Computed values

L21 Ni<sub>2</sub>MnSn by r2SCAN -> density 8.86 g/cm³, energy above competing phases 11 meV/atom, cohesive energy 4.19 eV/atom, states at Fermi level 0.50 per eV per atom
Rb<sub>6</sub>K<sub>2</sub>Na<sub>3</sub>InAl<sub>4</sub>F<sub>24</sub> (space group Cm) by HSE06 -> theoretical band gap with spin-orbit coupling 6.20 eV
Hf<sub>2</sub>SbN<sub>2</sub> (space group Fddd) by r2SCAN -> shear modulus 51 GPa, Young's modulus 133 GPa
ScGa2RhO6 (space group P21/m), (20-1) surface by r2SCAN -> surface energy 0.9 J/m2
CaLu2ZrTe6 (space group C2/m) by r²SCAN+rVV10 -> density 6.22 g/cm³, energy above competing phases 24 meV/atom, cohesive energy 4.69 eV/atom
V<sub>16</sub>Mo<sub>16</sub>O<sub>87</sub>Se (space group Cm) by r²SCAN+rVV10 -> net moment 0.0 μB/atom
La<sub>7</sub>Ti<sub>8</sub>Sb<sub>8</sub>O<sub>45</sub>(BO<sub>3</sub>) (space group P3) by HSE06 -> theoretical band gap 4.3 eV
CuBiSrO2S (space group P4/nmm) by optB86b-vdW -> density 6.60 g/cm³, energy above competing phases 46 meV/atom, states at Fermi level 0.16 per eV per atom
elpasolite Cs<sub>2</sub>LiLuCl<sub>6</sub> by HSE06 -> theoretical least direct gap 6.76 eV
Sc<sub>4</sub>Co<sub>3</sub>Cd<sub>3</sub> (space group P4/mmm) by r2SCAN -> mean surface energy of the equilibrium shape 1.24 J/m², share of the equilibrium shape on its main form of face 37 %, flatness of the equilibrium shape 1.58, elongation of the equilibrium shape 1, formation energy of a 5 nm particle -0.090 eV per atom
anatase-type zirconia by diffusion Monte Carlo on cohesion (with LDA's fixed nodes, against r²SCAN) -> correction by diffusion Monte Carlo to the cohesive energy 0.10 eV per atom
YCr<sub>4</sub>C<sub>4</sub> (100) surface (space group I4/m) by r2SCAN (remark: on (100), with the saddle 0.54 eV below the gas) -> barrier to splitting gaseous NH3 in r2SCAN 0.00 eV